{"formula": "clean α-Al2O3(0001) surface", "case": "S atom (in SH; bonded to H, and to Al of the surface) of reacted H2S (split into SH (on Al) and H (on O)), adsorbed at a surface density of 0.73 × 10¹⁴ per cm²", "xc": "r²SCAN+rVV10", "remark": "other products may be lower", "bond length S-H [Å]": 1.34, "bond length S-Al (to the surface) [Å]": 2.21, "height above the adsorbate-free surface's top heavy atom [Å]": 2.8}
{"formula": "0.25 ML O(hcp)/Ru(0001)-(2×2)", "case": "S atom (bonded to H and C, and to Ru of the surface; donating an H bond to O) of intact adsorbed EtSH, adsorbed at a surface density of 0.99 × 10¹⁴ per cm²", "xc": "r²SCAN+rVV10", "bond length S-H [Å]": 1.35, "bond length S-C [Å]": 1.84, "bond length S-Ru (to the surface) [Å]": 2.39, "hydrogen-bond length from H to its acceptor (donated to O) [Å]": 2.20, "height above the adsorbate-free surface's top heavy atom [Å]": 1.2}
{"formula": "bare NiAl(110)", "case": "S atom (bonded to H and C, and to Ni of the surface) of intact adsorbed MeSH, coverage 1.08 per nm²", "xc": "r²SCAN+rVV10", "bond length S-H [Å]": 1.35, "bond length S-C [Å]": 1.82, "bond length S-Ni (to the surface) [Å]": 2.24, "height above the adsorbate-free surface's top heavy atom [Å]": 2.3}
{"formula": "bare Rh(111)", "case": "S atom (bonded to H and C, and to 2 Rh of the surface) of intact adsorbed EtSH, coverage 1.01 per nm²", "xc": "r²SCAN+rVV10", "remark": "at best metastable, as a reacted form is lower", "bond length S-H [Å]": 1.36, "bond length S-C [Å]": 1.84, "shortest bond length S-Rh (to the surface) [Å]": 2.23, "longest bond length S-Rh (to the surface) [Å]": 2.24, "height above the adsorbate-free surface's top heavy atom [Å]": 1.9}
{"formula": "clean (010) face of orthorhombic NiSi (Pnma, shortest axis b)", "case": "S atom (bonded to H and C, and to Ni of the surface) of intact adsorbed EtSH, adsorbed at a surface density of 0.89 × 10¹⁴ per cm²", "xc": "r²SCAN+rVV10", "remark": "the thin slab distorts; the surface is metastable, as it has a lower form; at best metastable, as a reacted form is lower", "bond length S-H [Å]": 1.35, "bond length S-C [Å]": 1.83, "bond length S-Ni (to the surface) [Å]": 2.25, "height above the adsorbate-free surface's top heavy atom [Å]": 2.3}
{"formula": "Si(100)-p(2×2) (clean, buckled dimers)", "case": "S atom (bonded to H and C, and to Si of the surface) of intact adsorbed BuSH, adsorbed at a surface density of 0.85 × 10¹⁴ per cm²", "xc": "r²SCAN+rVV10", "bond length S-H [Å]": 1.36, "bond length S-C [Å]": 1.83, "bond length S-Si (to the surface) [Å]": 2.32, "height above the adsorbate-free surface's top heavy atom [Å]": 1.7}
{"formula": "clean β-Si3N4(0001) surface", "case": "S atom (in SH; bonded to H, and to Si of the surface; donating an H bond to N) of reacted H2S (split into SH (on Si) and H (on N)), adsorbed at a surface density of 0.67 × 10¹⁴ per cm²", "xc": "r²SCAN+rVV10", "remark": "the surface is metastable, as it has a lower form; other products may be lower", "bond length S-H [Å]": 1.38, "bond length S-Si (to the surface) [Å]": 2.10, "hydrogen-bond length from H to its acceptor (donated to N) [Å]": 1.80, "height above the adsorbate-free surface's top heavy atom [Å]": 1.7}
{"formula": "Mo(110), with half a layer of O in threefold hollows (2×1)", "case": "S atom (bonded to H and C, and to Mo of the surface; donating an H bond to O) of intact adsorbed MeSH, coverage 0.89 per nm²", "xc": "r²SCAN+rVV10", "remark": "at best metastable, as a reacted form is lower", "bond length S-H [Å]": 1.35, "bond length S-C [Å]": 1.81, "bond length S-Mo (to the surface) [Å]": 2.58, "hydrogen-bond length from H to its acceptor (donated to O) [Å]": 2.21, "height above the adsorbate-free surface's top heavy atom [Å]": 1.4}